First-principles data

PET-MAD-S 1.6+D3(BJ) (machine-learned potential) predicts that ordered In₀.₈Ga₀.₂N (R3m) has a single-crystal elastic constant C44 of 48.23 GPa, a Poisson's ratio (Voigt–Reuss–Hill average) of 0.328, an empirical-model Hv of 8.706 GPa, a longitudinal sound velocity vl (polycrystalline) of 5.752 km s⁻¹, a vt (polycrystal) of 2.910 km s⁻¹ and a Debye temperature derived from elastic moduli of 397.3 K.